Calculated properties

According to vdW-DF2, HfCl₄/IrO₂(110), clean surface (coverage 0.83 per nm², reacted: split into HfCl3 (on Ir and O) and Cl (on Ir), 1 Hf-Cl bond opened) (remark: the same calculation in r2SCAN+rVV10 missed its lab check; the thin slab distorts; other products may be lower) has a reactive adsorption energy from the gas (negative if exothermic) of -4.16 eV.
At the HISS level, interstitial O in non-crystalline In-Zn oxide of metal ratio In:Zn = 1:1 (at a site where it rests at charge 0 as a peroxide ion, with O bonded to Zn at 1.97 Å, In at 2.33 Å, In at 2.40 Å, and O bonded to In at 2.17 Å, Zn at 2.35 Å, In at 2.38 Å) (remark: a learned potential made the glass; not checked against measurements, and a related check on crystals missed; one site in one model) shows a transition level below conduction band (0/-2) of 0.83 eV and a transition level above valence band (0/-2) of 2.02 eV.